DFT results

Formula; Case; Method; Remark; Result
MoO2(acac)2 adsorbed on Mo(321) precovered with 5.4 Si per nm²; 1.67 nm² cell, acac: acetylacetonate; rev-vdW-DF2; -; "net atoms-in-molecules (AIM) charge of the adsorbate -1.65 e; adsorbate-induced work function change -0.97 eV; maximum harmonic vibrational wavenumber of the adsorbate 3126 cm-1"
ScCl3 adsorbed on Al/Sc-terminated Al3Sc(111) precovered with 8.6 CH3 per nm²; 1.16 nm² cell; rev-vdW-DF2; the layer rearranges into a higher form than its reference, and a lower one may exist; "net atoms-in-molecules (AIM) charge of the adsorbate -0.23 e; adsorbate-induced work function change 1.90 eV; maximum harmonic vibrational wavenumber of the adsorbate 402 cm-1"
NH3_ad on the ruthenium (10-15) facet already bearing Cp ligands at a surface density of 1.8 nm⁻²; periodic surface cell of 1.69 square nanometres; rev-vdW-DF2; -; "net atoms-in-molecules (AIM) charge of the adsorbate 0.10 e; adsorbate-induced work function change -0.21 eV; maximum harmonic vibrational wavenumber of the adsorbate 3440 cm-1"
Cu(Me-amd) adsorbed on Al-terminated θ-CuAl2(001) precovered with 16.4 H per nm²; 1.46 nm² cell, Me-amd: N,N'-dimethylacetamidinate; rev-vdW-DF2; "the surface itself rearranges; the layer rearranges into a higher form than its reference, and a lower one may exist; an adsorbed state may be short-lived; it may split as it lands; the search may have missed a lower arrangement of the layer; may include a further rebuilding of the surface"; "net atoms-in-molecules (AIM) charge of the adsorbate -0.80 e; adsorbate-induced work function change -1.04 eV; maximum harmonic vibrational wavenumber of the adsorbate 3086 cm-1"
atomic O on MeCp/Rh(111) (1.9 MeCp per nm²); periodic surface cell of 1.57 square nanometres; rev-vdW-DF2; -; "net atoms-in-molecules (AIM) charge of the adsorbate -0.79 e; adsorbate-induced work function change 0.15 eV; maximum harmonic vibrational wavenumber of the adsorbate 479 cm-1"
CH3 adsorbed on a (211) iridium surface already carrying 1.6 ethylcyclopentadienyl ligands per square nanometer; periodic surface cell of 1.82 square nanometres; rev-vdW-DF2; -; "net atoms-in-molecules (AIM) charge of the adsorbate -0.20 e; adsorbate-induced work function change -0.10 eV; maximum harmonic vibrational wavenumber of the adsorbate 3004 cm-1"
Cu(CH3N(CH3)CH2C(CH3)O) adsorbed on Al/Cu-terminated η2-CuAl(001) (axes b < c < a); -; rev-vdW-DF2; -; "net atoms-in-molecules (AIM) charge of the adsorbate -1.67 e; work function change upon adsorption at one adsorbate per 1.23 nm² -0.57 eV; maximum harmonic vibrational wavenumber of the adsorbate 3054 cm-1"
MoBr4 adsorbed on Si-terminated Mo3Si(110) precovered with 7.4 Br per nm²; 1.35 nm² cell; rev-vdW-DF2; -; "net atoms-in-molecules (AIM) charge of the adsorbate 0.04 e; adsorbate-induced work function change -0.13 eV; maximum harmonic vibrational wavenumber of the adsorbate 312 cm-1"
CO adsorbed on α-quartz SiO2(10-10) with 7.6 vicinal silanols per nm²; coverage 0.76 per nm², intact; r2SCAN+rVV10; -; "net QTAIM charge of the adsorbate 0.02 e; vacuum level shift ΔE_vac due to adsorption -0.21 eV"
SiH3CH3 adsorbed on Ru/Si-terminated CsCl-type RuSi(110) precovered with 13.4 O per nm²; 0.97 nm² cell; rev-vdW-DF2; "the surface itself rearranges; the layer rearranges into a lower form than its reference; it may split as it lands; may include a further rebuilding of the surface"; "net atoms-in-molecules (AIM) charge of the adsorbate 0.01 e; adsorbate-induced work function change 0.04 eV; maximum harmonic vibrational wavenumber of the adsorbate 3030 cm-1"
adsorbed CHCHCCCH on Co/Si-terminated CoSi2(110); -; rev-vdW-DF2; the surface itself rearranges; "net atoms-in-molecules (AIM) charge of the adsorbate -2.75 e; work function change upon adsorption at one adsorbate per 1.21 nm² -0.37 eV; maximum harmonic vibrational wavenumber of the adsorbate 3034 cm-1"
atomic H adsorbed on RhSi(011) (MnP-type, indexed with b < a < c, Si termination) pre-dosed to 8.2 I per nm²; periodic surface cell of 1.58 square nanometres; rev-vdW-DF2; -; "net atoms-in-molecules (AIM) charge of the adsorbate -0.06 e; adsorbate-induced work function change -0.02 eV; maximum harmonic vibrational wavenumber of the adsorbate 1947 cm-1"
SiH3 adsorbed on Si-terminated TaSi2(10-12) precovered with 7.9 Br per nm²; 1.53 nm² cell; rev-vdW-DF2; "the surface itself rearranges; an adsorbed state may be short-lived; the layer has a lower arrangement that the search missed; may include a further rebuilding of the surface"; "net atoms-in-molecules (AIM) charge of the adsorbate 0.16 e; adsorbate-induced work function change -0.01 eV; maximum harmonic vibrational wavenumber of the adsorbate 2169 cm-1"
C2H6 over fluorinated c-In2O3(111) (bixbyite, 3.4 F_br per nm²); 0.56 intact molecules per nm²; r2SCAN+rVV10; -; "net QTAIM charge of the adsorbate 0.02 e; vacuum level shift ΔE_vac due to adsorption -0.21 eV"
Ni(iPr-amd)2 adsorbed on Ni/Si-terminated NiSi(111) precovered with 7.8 Ni per nm²; 1.54 nm² cell, iPr-amd: N,N'-diisopropylacetamidinate; rev-vdW-DF2; "the surface itself rearranges; close to its periodic image, so may depend on the cell's size"; "net atoms-in-molecules (AIM) charge of the adsorbate -1.01 e; adsorbate-induced work function change -1.56 eV; maximum harmonic vibrational wavenumber of the adsorbate 3118 cm-1"
CF2 adsorbed on bare monoclinic ZrO2(001); coverage 0.93 per nm², intact; r2SCAN+rVV10; "the surface is metastable, as it has a lower form; at best metastable, as a reacted form is lower in r2SCAN+rVV10; a bond of the surface opens"; "net QTAIM charge of the adsorbate -0.12 e; vacuum level shift ΔE_vac due to adsorption 0.52 eV"
octafluorocyclobutane adsorbed on hydroxylated rutile SnO2(110), with 4.7 terminal OH and 4.7 bridging OH per nm²; coverage 0.78 per nm², intact; r2SCAN+rVV10; -; "net QTAIM charge of the adsorbate -0.03 e; vacuum level shift ΔE_vac due to adsorption -0.01 eV"
AlClI3 adsorbed on Al-terminated NiAl(100); -; rev-vdW-DF2; "an adsorbate has partly split; some starts fell apart, so it may be short-lived"; "net atoms-in-molecules (AIM) charge of the adsorbate -2.27 e; work function change upon adsorption at one adsorbate per 1.0 nm² 0.14 eV; maximum harmonic vibrational wavenumber of the adsorbate 282 cm-1"
SiH2I2(ads) on Si-terminated t-WSi2(112) (W precoverage = 18.5 nm⁻²); periodic surface cell of 1.24 square nanometres; rev-vdW-DF2; "an adsorbed state may be short-lived; it may split as it lands; the layer is metastable"; "net atoms-in-molecules (AIM) charge of the adsorbate -0.22 e; adsorbate-induced work function change -0.58 eV; maximum harmonic vibrational wavenumber of the adsorbate 2131 cm-1"
O3 adsorbed on GaN(10-10) with one OH on each top Ga and one H on each top N; 1.01 intact molecules per nm²; r2SCAN+rVV10; -; "net QTAIM charge of the adsorbate -0.10 e; vacuum level shift ΔE_vac due to adsorption -0.09 eV"
ZrCl4 adsorbed on Ge(111), with one Cl on each top Ge atom; coverage 0.80 per nm², intact; r2SCAN+rVV10; -; "net QTAIM charge of the adsorbate 0.01 e; vacuum level shift ΔE_vac due to adsorption 0.03 eV"
TiBr4* on Si-terminated C54-TiSi2(111) with 8.8 preadsorbed CH3* per nm²; periodic surface cell of 1.36 square nanometres; rev-vdW-DF2; "the surface itself rearranges; may include a further rebuilding of the surface"; "net atoms-in-molecules (AIM) charge of the adsorbate -0.28 e; adsorbate-induced work function change 0.90 eV; maximum harmonic vibrational wavenumber of the adsorbate 374 cm-1"
atomic hydrogen adsorbed on the Al-terminated (100) surface of RuAl with 11.2 preadsorbed CO per nm²; periodic surface cell of 1.07 square nanometres; rev-vdW-DF2; an adsorbed state may be short-lived; "net atoms-in-molecules (AIM) charge of the adsorbate -0.37 e; adsorbate-induced work function change -0.02 eV; maximum harmonic vibrational wavenumber of the adsorbate 1669 cm-1"